Calculated properties

With HSE, we obtain for a neutral Te-on-Se antisite (site 3 of 3) in Mg2Cd3Se3Te2 (Cm) (30-atom cell) a theoretical width of the largest electronic gap close to E$_{F}$ of 1.362 eV and a theoretical gap between the highest occupied and lowest unoccupied levels of 1.362 eV.
With TM, we obtain for the (110) surface plane of LaNi$_{2}$GeSb (P4/nmm) (8.6 Å thick) (remark: doubtful: it includes the strain energy of another functional's geometry) a γ$_{surf}$ of 1.45 J m⁻².
With r²SCAN, we obtain for Pd substituting for Pt in BaPtP$_{2}$ (P2/m) (1-in-8 replacement) a lattice parameter a of 4.573 angstrom, a unit-cell edge length b of 3.928 angstrom, a lattice parameter c of 5.278 angstrom, a mean dopant–neighbour distance over the 4 closest atoms of 2.412 angstrom and a lattice volume change on a per-atom basis of -0.099 %.
With GGA-PBEsol, we obtain for CaInVF$_{6}$ (P312) a lattice parameter a of 5.663 angstrom and a lattice parameter c of 5.655 angstrom.
With r2SCAN+SOC, we obtain for La$_{2}$Rh$_{3}$AuSb$_{4}$ (C222) a density of states N(E) averaged over approximately E$_{F}$ ± 0.4 eV of 0.465 states/eV per atom.
Calculations on Cu9Sn2Sb (C2/m) with r²SCAN yield a density of states N(E) averaged over approximately E$_{F}$ ± 0.4 eV of 0.271 states/eV per atom.
Calculations on the (001) surface plane of Ta$_{6}$W$_{5}$Al (Immm) (13.6 Å thick) with GGA-PBEsol yield a γ$_{surf}$ of 3.19 J m⁻².
Calculations on BaRhIrSn$_{2}$ (I$\bar{4}$m2) with r2SCAN+SOC yield a theoretical electronic band gap of 0.00 eV.
With DFT-LDA, we obtain for CoN (F-43m) a density of states N(E) averaged over approximately E$_{F}$ ± 0.4 eV of 0.681 states/eV per atom.
With WC, we obtain for I substituting for S (site 1 of 6) in Zn$_{4}$S$_{3}$Se (Cm) (1-in-12 replacement) (remark: doubtful: it includes the strain energy of another functional's geometry) a substitutional energy of 2.46 eV.
Calculations on the (110) surface plane of MgHfZrZn (P4mm) (6.5 Å thick) with HSE yield a vacuum work function of 3.62 eV.
Calculations on the (100) surface plane of CuCd$_{2}$InS$_{4}$ (I$\bar{4}$2m) (5.6 Å thick) with HSE yield a theoretical minimum vertical band gap of 2.473 eV.
With HSE, we obtain for the (110) surface plane of La$_{2}$AuGe (Fm$\bar{3}$m) (5.3 Å thick) a theoretical electronic band gap of 0.00 eV.
Calculations on the (100) surface of MoPt2 (Immm) (9.6 Å film) with vdW-DF3-opt1 yield a vacuum work function of 4.91 eV.
Calculations on a neutral Ge interstitial in BaPd$_{6}$Ge$_{4}$ (P$\bar{6}$m2) (33 atoms per supercell) with optB88-vdW yield a density of states N(E) averaged over approximately E$_{F}$ ± 0.4 eV of 0.420 states/eV per atom.
With r2SCAN+D3(BJ)-ATM, we obtain for a neutral Hg interstitial in CsHgAlF$_{6}$ (P312) (relative to the pure elements, supercell of 27 atoms) (remark: doubtful: it includes the strain energy of another functional's geometry) a formation energy of 0.35 eV.
With GGA-PBEsol, we obtain for La$_{8}$PtPd$_{5}$ (I$\bar{4}$) a density of states N(E) averaged over approximately E$_{F}$ ± 0.4 eV of 0.985 states/eV per atom.
With GGA-PBEsol, we obtain for Cd substituting for In in K$_{2}$InBiBr$_{6}$ (R3) (1-in-4 replacement) (remark: doubtful) a substitutional energy of 0.52 eV.
Calculations on the (11-20) surface of Al4P3As (P3m1) (3.9 Å film) with HSE yield an ionisation energy of 6.40 eV.
Calculations on SrAuZn11 (P-1) with r²SCAN yield a lattice parameter a of 5.151 angstrom, a unit-cell edge length b of 6.872 angstrom and a lattice parameter c of 6.932 angstrom.
Calculations on Au substituting for Ga in alpha-gallia (R$\bar{3}$c) (1-in-16 replacement) with HSE yield a lattice parameter a of 5.017 angstrom, a lattice parameter c of 13.53 angstrom, a mean dopant–neighbour distance over the 6 closest atoms of 2.149 angstrom and a lattice volume change on a per-atom basis of 2.145 %.
Calculations on Pt substituting for Na in NaAg$_{2}$BiBr$_{6}$ (R3) (1-in-4 replacement) with HSE (remark: doubtful) yield a net spin magnetization integrated over the cell of 0.250 Bohr magnetons and a maximum local spin moment of 0.208 Bohr magnetons.
Calculations on the (100) surface plane of Zr$_{2}$TiO$_{6}$ (P4$_{2}$/mnm) (9.5 Å thick) with HISS+SOC yield a conduction band minimum below the vacuum level of 3.80 eV.
Calculations on AgLiMnAsTe$_{4}$ (I$\bar{4}$) with PET-OMat-S (machine-learned potential) yield a ΔH$_{f}$ of -0.20 eV per atom.